First-principles data

With r²SCAN+rVV10 shifted to the HSE06 gap, we obtain for TlSrI3 [Cmcm, no. 63] a refractive index at 589 nm (along a) of 2.19, a refractive index at 589 nm (along b) of 2.16 and a refractive index at 589 nm (along c) of 2.14.